Computed values

| Compound | Space group | System | Functional | Lattice constant a [Å] | Lattice constant b [Å] | Lattice constant c [Å] | Mean distance from the doped site to its 5 nearest neighbours [Å] | Change in volume per atom [%] |
|---|---|---|---|---|---|---|---|---|
| NaV3O8 | No. 11 | Hf substituting for vanadium (5-fold site), dopant: Hf, 16.7% | PBEsol | 7.415 | 3.639 | 12.32 | 2.020 | 4.484 |